{"formula": "Y2SbSe", "sg": "Pmmn", "case": "(010) surface", "xc": "r2SCAN meta-GGA", "surface energy [J/m²]": 0.52}